DFT results

formula & symmetry & functional & remark & average Hf-site bond length (6 nearest neighbors) [Å] \\
\hline
HfPtS4 & P2/m & PBE+D3(BJ) & - & 2.537 \\
Hf2WNbO8 & Cm, No. 8 & r²SCAN & - & 2.074 \\
HfLi2O3 & C2/m, No. 12 & LDA & - & 2.058 \\
Hf2Pt2S7Se & Cm & GGA-PBE & - & 2.580 \\
Hf3ZrO8 & Cm, No. 8 & GGA-PBEsol & - & 2.072 \\
HfGe2SiO8 & C2/m, No. 12 & LDA & - & 2.038 \\
HfW2S4Se2 & Cm, No. 8 & PBE+D3(BJ) & - & 2.520 \\
HfZrO4 & P2/c, No. 13 & GGA-PBE & - & 2.100 \\
Hf3SiO8 & C2/m, No. 12 & GGA-PBEsol & - & 2.070 \\
TiHf2NbO8 & C2/m & GGA-PBE & - & 2.093 \\
HfSSe & Cm, No. 8 & GGA-PBEsol & - & 2.592 \\
HfGeSiN4 & Cm, No. 8 & GGA-PBEsol & - & 2.140 \\
HfGeSi2O8 & C2/m, No. 12 & GGA-PBEsol & doubtful & 2.035 \\
Hf2SSe3 & Cm, No. 8 & rev-vdW-DF2 & - & 2.641 \\
SnHf2WS8 & C2/m, No. 12 & GGA-PBE & - & 2.550 \\
VHf3O8 & C2/m, No. 12 & GGA-PBEsol & - & 2.069 \\
HfSn3S3Se5 & Pm & PBE+D3(BJ) & - & 2.628 \\
HfTa4C5 & C2/m, No. 12 & GGA-PBEsol & - & 2.268 \\
CrW2Ta2Hf & C2/m, No. 12 & GGA-PBEsol & - & 2.650 \\
HfWO4 & P2/c, No. 13 & GGA-PBE & - & 2.087 \\
Cr2VHf4N7 & C2/m, No. 12 & GGA-PBEsol & - & 2.197 \\
Hf6C5N & C2/m, No. 12 & LDA & - & 2.279 \\
Hf4S5Se3 & Cm, No. 8 & GGA-PBEsol & - & 2.577 \\